DFT results

P63/mmc Pm(0001) on P63mc AlN(10-10) / r²SCAN+rVV10 with HSE06 band edges (remark: this method failed a lab check: a barrier's change between two metals on one substrate; 4f levels left out) / electron barrier: 2.37 eV / hole barrier: 3.27 eV
P63mc PbI2(0001) [4H polytype] on R-3m RbLuS2(0001) / r²SCAN+rVV10 with HSE06 band edges / valence offset (film less substrate): -2.54 eV / conduction offset (film less substrate): -3.57 eV